With HSE06 hybrid DFT, we obtain for Si-site Cd in β-Si₃N₄ [P6₃/m, hexagonal] (remark: a charge may not be stable; the host's gap may be too narrow) a (+/0) thermodynamic transition level above the valence band edge of 0.01 eV and a (+/0) thermodynamic transition level below the conduction band edge of 5.76 eV.
With r2SCAN meta-GGA, we obtain for diffusion of the interstitial O along the coincidence interface of C54 TiSi2(001) with bcc Ta(110) (matched at 6:15 surface cells, rotated by 10.7°, Ta strained by 1.6% and 0.2%, with a the shortest axis and c the longest) (remark: this method missed its lab check; an idealized interface; the defect probably lies lower away from the interface) an E_segr vs the same defect in bulk TiSi₂ (<0 = bound) of -2.82 eV.
Calculations on the reaction Si-O + HCl → Si-Cl + H-O of one molecule with one Si-O bond in amorphous Si₄₀O₇₀ (SiOₓ, x = 1.75) (one representative reaction site, 1.62 Å bond, target Si linked to 3 O and 1 Si, leaving-group O linked to 2 Si at 156° to that bond) with r2SCAN+rVV10 (remark: not checked against measurements; the glass is a bond-switching model) yield a pre-reactive complex energy relative to the separated reactants (free molecule and empty glass) of 0.86 eV.
With rev-vdW-DF2, we obtain for an ordered monolayer of the amine C4H11N (R-NH2 → RNH2*, R = butyl) on Ti(0001) (clean surface) (2-molecule cell, 5.39 molecules/nm²) (remark: not checked against measurements; r2SCAN+rVV10's magnetism here may be an artefact; without spin, though the layer may be magnetic) a monolayer formation energy per molecule from the uncoated substrate and the vapor (negative values favorable) of -1.24 eV and a SAM formation energy per area vs the unfunctionalized surface and gas-phase precursor (favorable when negative) of -6.7 eV/nm².
Calculations on the formation of SiCl₂SiCl₃* and Cl* from Si₂Cl₆* on the Co/Si-terminated CoSi(100) slab with PF₃ preadsorbed at a surface density of 3.4 nm⁻² (lateral cell area: 1.17 nm²) with harmonic transition-state theory on rev-vdW-DF2 (remark: this method missed its lab check on clean surfaces' barriers; may be too fast, as any rise to the separated fragments isn't counted) yield a log10(kf/s⁻¹) at 200 °C of 11.0, a log10(kf/s⁻¹) at 300 °C of 11.3, a log10(kf/s⁻¹) at 400 °C of 11.5 and a log10 of the probability of reaction per impinging gas molecule at 300 °C, provided the layer does not block it of 0.0.
With PBEsol ΔSCF on r2SCAN geometries, we obtain for a defect pair of P-site Te and Ga-site Zn in zincblende GaP (charge 0, atom: Ga with 3 P at 2.34 Å and 1 Te at 2.61 Å, 2.6 Å from the defect) (remark: such values missed their lab check, which had only other elements; one k-point can split like atoms by about 0.3 eV) a change in gallium 2p binding energy from its perfect-crystal value of 0.19 eV.
With DFT-LDA, we obtain for monoclinic HfO₂, space group P21/c, doped with lanthanum (6.25% of cation sites) and containing 1.56% compensating oxygen vacancies (lattice-matched to the polar phase's (111) plane under +1% biaxial strain, own minimum-energy orientation, cation disorder from a single Hf₃₀La₂O₆₃ SQS) (remark: not checked against measurements) a relative energy (polar Pca2_1 film = 0) of 30.4 meV per formula unit.
With HSE06 on r2SCAN geometries, we obtain for an In atom (bonded to 5 O; 3.97 Å from the defect) at an O vacancy (charge 0; the missing O was bonded to 1 In, 1 Ga and 2 Zn; nearest metals Ga at 1.6 Å, Zn at 1.7 Å, In at 2.1 Å, Zn at 2.6 Å and Ga at 3.3 Å) in amorphous oxide with a metal composition of In:Ga:Zn = 1:1:4 (remark: such values missed their lab check, which had only other elements; a learned potential made the glass) a nuclear quadrupole interaction constant C_Q(¹¹⁵In) of 67 MHz.
Calculations on initially clean ZrN(100) after adsorption of 14.3 S atoms per nm² (A = 0.84 nm² per surface cell) with r2SCAN+rVV10 (remark: a rebuilt layer, which a real surface needn't reach; its electronic state is in doubt; the slab may be too thin) yield a no. of broken back bonds (whole cell) of 40.
With transition-state theory on ωB97M-V//r2SCAN+rVV10, we obtain for the reaction O-H* + O-GeH3* → (O)2GeH2* + H2 (later ligand exchange; following O-H* + Ge2H6 → O-GeH3* + GeH4; the grafted Ge is bonded to one O of the surface; GeH3 = germyl) on amorphous SiO₂ with 4.1×10¹⁴ OH/cm² (lateral cell area of 1.45 nm²) (remark: r2SCAN+rVV10 missed its lab check on barriers; may be largely strain; one patch of a glass that a learned potential made) a log10 of k in 1/s for the activated step at a temperature of 100 °C of -16.8, a log10 of k in 1/s for the activated step at a temperature of 200 °C of -10.8, a log10 of k in 1/s for the activated step at a temperature of 300 °C of -6.9 and a log10 of k in 1/s for the activated step at a temperature of 400 °C of -4.2.
Calculations on gaseous Pd(OH)(Me-amd)⁺ (cation of: (N,N'-dimethylacetamidinato)(hydroxo)palladium) with ωB97M-V//ωB97X-D3(BJ) yield a ground-state spin multiplicity (2S + 1) of 2.
With TASK on r2SCAN geometries, we obtain for F-43m InSb containing 4.5×10²⁰ cm⁻³ of Mg_In defects (3.12% of In sites) (neutral dopants in a periodic supercell, lattice constants fixed at the undoped r2SCAN+rVV10 values, without SOC) (remark: the same calculation in HSE06 missed its lab check) a calculated carrier-induced bandgap shift at matched hole density (undoped host, uniform neutralising background) of 0.003 eV, a shift of the absorption edge to higher energy in the dopant-free host with the same number of holes in jellium of 0.410 eV, a hole effective mass from the plasma frequency (undoped host in jellium, same p) of 0.364 m0 and a bare plasma energy of the undoped host with the same number of holes in jellium of 1.31 eV.
With LC-ωPBE-D3(BJ)/SMD//B3LYP-D4, we obtain for Si-O bond breaking by aqueous HF/HCl etchant in the Si(OSiH₃)(CH₃)₂-OSiH₃ cluster model of low-k carbon-doped oxide (explicit solvation by 3 extra waters, 1 molar etchant in preassociated form, associative channel) (remark: this method missed its lab check) a free energy of the pre-reaction complex with respect to the isolated reactants at 25 °C of 29.3 kJ mol⁻¹, a ΔG_TS1 vs. isolated reactants (Si–F bond making plus 3 H transfers, T = 25 °C) of 80.9 kJ mol⁻¹, a Gibbs free energy of the intermediate (adduct) relative to the separated reactants at 25 °C of 73.7 kJ mol⁻¹ and a Gibbs free energy of the product complex relative to the separated reactants at 25 °C of 23.8 kJ mol⁻¹.
Calculations on an In atom (bonded to 6 O; 3.94 Å from the defect) at an O vacancy holding one H (charge +1; as H on metal; the missing O was bonded to 3 In and 1 Zn; nearest metals In at 2.1 Å, In at 2.2 Å, In at 2.5 Å, Zn at 2.7 Å and In at 3.6 Å) in amorphous In-Zn oxide (In:Zn = 2:1) with HSE06 on r2SCAN geometries (remark: such values missed their lab check, which had only other elements; a learned potential made the glass; includes a lasting rearrangement of the glass) yield a nuclear quadrupole interaction constant C_Q(¹¹⁵In) of 190 MHz.
With r2SCAN+rVV10//rev-vdW-DF2, we obtain for adsorbed AlH(CH₃)₂I splitting into adsorbed AlH(CH₃)I and CH₃ on θ-CuAl₂(101) (Al/Cu-terminated) (remark: this method puts whole depositions too far uphill; a bond is so stretched that an adsorbate may be little more than its pieces) an energy of reaction with all species adsorbed separately of 0.03 eV.
With r2SCAN ΔSCF on r2SCAN+rVV10 geometries, we obtain for a surface Ta atom (bonded to 6 O; 3.8 Å below the adsorbate-free surface's top heavy atom) beside intact adsorbed MoO2Cl2 on a-Ta₂O₅ functionalized with OH at 4.7 groups/nm² (surface concentration Γ = 0.79 nm⁻²) (remark: its lab check passed, but had no case like this; one small patch, and a learned potential made the glass; the surface is metastable, as it has a lower form; its calibration, in a metal, may not carry over; less sure for a transition metal in a compound) a Ta 4f7/2 binding energy (referenced to the vacuum level of the adsorbate-free surface, calibrated to one measured line) of 30.98 eV.
With PBEsol ΔSCF on r2SCAN+rVV10 geometries, we obtain for a surface Ir atom (bonded to 9 Ir, and to Cl of the adsorbate; 1.2 Å below the adsorbate-free surface's top heavy atom) beside intact adsorbed GeCl4 on Ir(111), with a quarter layer of O in fcc hollows (2×2) (coverage 0.98 per nm²) (remark: its lab check passed, but had no case like this; at best metastable, as a reacted form is lower) an EB(Ir 4f7/2) (EF = 0, calibrated to one experimental line) of 60.50 eV and an Ir 4f7/2 CLS relative to the substrate component of -0.31 eV.
Calculations on a single H dopant replacing a host atom 4.4 Å under the Mo(110) surface (H at the vacancy edge, cost of creating the vacancy included) with r2SCAN+rVV10 on rescaled rev-vdW-DF2 geometries (remark: the same calculation in rev-vdW-DF2 missed its lab check on pure metals) yield an E_sub(H_Mo), references ½ H₂ gas and solid Mo of 2.71 eV.
Calculations on diffusion of the pair of substitutional Cl and a vacancy on Si sites along the coincidence interface of tetragonal MoSi2(110) with Si-terminated 3C-SiC(111) (periodic interface cell with 4:9 surface cells, 0.1° between the lattices, SiC strain -2% × -2.3%) with r2SCAN meta-GGA (remark: this method missed its lab check; an idealized interface) yield an E_segr vs the same defect in bulk MoSi₂ (<0 = bound) of -3.28 eV.
With ωB97M-V/SMD//B3LYP-D4, we obtain for SiH(GeH₃)₂–GeH₃ + H2O (aqueous Si–Ge cleavage assisted by NH₃, SiGe cluster model) (1 M etchant, +3 explicit H2O, direct reaction, no adduct formed) (remark: this method missed its lab check) a free energy of the pre-reaction complex with respect to the isolated reactants at 25 °C of 29.1 kJ mol⁻¹, a relative free energy of the first TS at 25 °C (Si–O formation, Si–Ge rupture and H transfer, separated reactants taken as zero) of 79.9 kJ mol⁻¹, an intermediate free energy referenced to the free reactants (bond broken, entering group bonded to the centre, 25 °C) of 56.5 kJ mol⁻¹, a ΔG(separated reactants → TS2) at 25 °C (H transfer) of 70.9 kJ mol⁻¹ and a Gibbs free energy of the product complex relative to the separated reactants at 25 °C of -19.5 kJ mol⁻¹.
With HSE06 on r2SCAN geometries, we obtain for the recoil ejection of H from the surface of NH₂/H co-terminated Si(100)-(2×1), one of each per dimer, NH₂ aligned on one side of the row (primary knock-on atom H, 0.89 Å deeper than the outermost atom, 1 H–Si bond to the slab, directed along the normal toward vacuum, 1.18 nm² cell, 0 K) (remark: the same calculation in r2SCAN missed its lab check on differences between elements' cohesive energies) an energy cost of removing a neutral hydrogen atom with all atomic positions fixed of 3.48 eV.
With optB88-vdW//rev-vdW-DF2, we obtain for CH₃CHCH₂ adsorbed on the TiSi₂ (131) facet terminated by silicon and titanium (C54 structure, a axis shortest, c axis longest) (remark: the same calculation in rev-vdW-DF2 missed its lab check) an adsorption energy ΔE_ads (exothermic negative) of -1.27 eV and a formation energy ΔEf with respect to gaseous CH₄ and H₂ of 1.53 eV.
With r2SCAN on HSE06 geometries, we obtain for N on O's site next to Y on Hf's site in HfSiO4 [I41/amd] (charge 0, spin 1, about Cs symmetry, nucleus: O with 1 Si at 1.62 Å, 1 Hf at 2.18 Å and 1 Y at 2.25 Å, 2.67 Å from the atom with the most spin) a ¹⁷O quadrupolar coupling constant CQ of -2.91 MHz and a N↑ − N↓ in the atom's Voronoi cell of 0.021 electrons.
With r2SCAN+rVV10, we obtain for anatase TiO2 with 1 Y for Ti and 1 Sb for Ti in 16 formula units (lowest arrangement found, stress-free, space group C2, the ideal anatase cell's axes a ≤ b) (remark: this method missed its lab check; the cell is polar, so this may be a frozen ferroelectric's response) a soft-mode frequency (E ∥ a) of 245 cm-1, a wavenumber of the soft transverse optical phonon polarised along b of 245 cm-1, a soft-mode wavenumber along c of 307 cm-1, a relative weight of the soft mode in the phonon part of the permittivity (E ∥ a) of 0.18, a soft-mode fraction of the ionic dielectric tensor component ε_ion,bb of 0.18 and a relative weight of the soft mode in the phonon part of the permittivity (E ∥ c) of 0.20.